First-principles data

We ran MS0 on monoclinic Pt$_{3}$SnS$_{3}$Se$_{5}$ in #6 (+2% (001) biaxial strain) and found that its theoretical band gap is 0.29 eV.